DFT results

At the r2SCAN+rVV10, harmonic level, Mg$_2$CdSe$_3$ (Cc) (element: Cd) shows a 1D u$_{rms}$(Cd) at 298 K (r2SCAN) of 0.144 Å.